{"compound": "O diffusion along the coincidence interface of Ru(0001) with Si-terminated 3C-SiC(111)", "system": "matched at 4:3 surface cells, rotated by 30°, SiC strained by 1.4% and 1.4%", "method": "RPBE", "remark": "the same calculation in r2SCAN missed its lab check; an idealized interface", "energy change on segregation from the lowest-energy site in bulk Ru (negative if energetically favourable) [eV]": -2.59}